Computed values

formula  symmetry  case  theory  remark  result
MnCoO₄  #12  -  optB86b-vdW  doubtful  magnetic moment 0.3 μ_B/atom
Ti₂In(112̄0) surface  #194  7.0 Å film  LDA  doubtful: it includes the strain energy of another functional's geometry  surface energy 1.8 J m-2
MgGa₂Se₃Te  #5  -  LDA  -  theoretical band gap E_g 1.3 eV
HfSn₃S₈  #166  -  PET-MAD-S 1.6 (machine-learned potential)  -  V/N 24 A^3/atom
Ca₂MgTe₃  #71  -  r2SCAN  -  theoretical band gap E_g 2.1 eV
Mg₅Sc₄(110) surface  #139  13.3 Å film  r2SCAN  -  nearest-neighbor distance averaged over all atoms 3.068 Å; slab thickness between the outermost nuclei 10.87 Å; closest atom–atom distance 3.009 Å
ScRuGa  #189  neutral vacant Ga site (next to 6 Ru and 3 Sc), 27-atom cell, from the pure elements  PBEsol  -  E_f 3.0 eV
Ge₃Si₅  #115  neutral vacant Ge site (site 2 of 2), 32-atom cell  r2SCAN  -  average displacement of first-nearest-neighbor atoms away from the defect site -0.176 Å; largest displacement of a host atom 0.194 Å
MgPd₇Sb₂As₂  #12  P on the As site, 1 in 8  PET-OMAD-S (machine-learned potential)  -  ΔE_sub -0.4 eV
Ga5Al3N4P4  R3m  neutral O interstitial, 48-atom cell  LDA  -  theoretical HOMO-LUMO gap 0.000 eV
half-Heusler TiPtGe  F-43m  Mo substituting for Ge, 1 in 8  SevenNet-0+D3(BJ) (machine-learned potential)  -  ΔE_sub 2.9 eV
SnGe₃(110) surface  #25  10.6 Å film, hydrogen-capped  LDA  doubtful: it includes the strain energy of another functional's geometry  surface energy referenced to the bulk and molecular H₂ 0.207 J m-2
LiZn₂GaS₄  #121  Al on the Zn site, 1 in 8  AM05  doubtful: it includes the strain energy of another functional's geometry  ΔE_sub 1.0 eV
ZrNi₃Ge₂(101̄0) surface  #194  6.8 Å film  r2SCAN  -  nearest-neighbor distance averaged over all atoms 2.416 Å; slab thickness between the outermost nuclei 5.677 Å; closest atom–atom distance 2.307 Å
TiPd₅Si  #123  -  r2SCAN  -  unit-cell edge length a 3.927 Å; c-axis lattice parameter 6.779 Å
TaSi₂  #153  -  SCAN  -  DOS within ~0.4 eV of E_F 0.290 states/eV per atom
Cd₄HgS₃Te₂(010) surface  #8  4.3 Å film  r2SCAN  -  conduction band minimum below the vacuum level 3.6 eV
Na₄Zn₂TiSnS₂Se₆  #8  -  PBEsol  -  formation energy from the elements -0.8 eV atom⁻¹
PdRhSe₃  #148  Nb on the Rh site, 1 in 6  LDA  -  DOS within ~0.4 eV of E_F 0.579 states/eV per atom
KAuCl₂(100) surface  #12  12.2 Å film  PBEsol  -  surface energy 0.1 J m-2
VIr₈  #139  -  optB88-vdW  doubtful: it includes the strain energy of another functional's geometry  formation energy from the elements -0.2 eV atom⁻¹
Cs₂CuAuI₆(100) surface  #139  8.1 Å film  r2SCAN  -  theoretical smallest valence-to-conduction band gap at the same k-point 1.176 eV
CoCuAl  #11  -  TM  -  DOS within ~0.2 eV of E_F 0.611 states/eV per atom; spin polarization near the Fermi level -50.59 %; largest atomic spin magnetic moment 1.557 Bohr magnetons
Ag₃Te(100) surface  #139  6.4 Å film  EV93  -  vacuum work function 4.0 eV